First-principles data

Within r2SCAN, cubic ErNbRuOs (No. 216) is found to have a density of 13.38 g/cm³, an energy above competing phases of 56 meV/atom and a states at Fermi level of 0.16 per eV per atom.
Within r2SCAN+rVV10, the (021) surface plane of orthorhombic AgSn2SbTe2Se2 (No. 65) is found to have a work function of 4.2 eV.
The (1-20) surface plane of triclinic Cs3(P2O2F10)(PF6) (No. 2) was studied in r2SCAN+rVV10, where its surface energy equals 0.2 J/m2.
hexagonal MoCrC2 (No. 187) was studied in r2SCAN, where its bulk modulus equals 356 GPa.
YScH2O2 (I-42d) was studied in an optimally tuned hybrid (PBE-based), where its tuned share of exact exchange at short range equals 38.9 % and its spread of the Wannier function that it's tuned on equals 1.51 Å².
WO2(SeO3) (P21/c) was studied in r2SCAN, where its electronic permittivity equals 4.33.
cubic Tm2O3 (wavelength: 213, thickness: 1200, diameter: 40, bias: 3, gap: HSE06, bands: semilocal) was studied in AMSET (on r2SCAN's bands), where its mobility of electrons in the photodiode equals 112.2 cm²/(V s) and its mobility of holes in the photodiode equals 16.4 cm²/(V s).
rhombohedral ZnSc8Hf6N15 (No. 166) was studied in r2SCAN, where its energy of formation equals -2.0 eV/atom.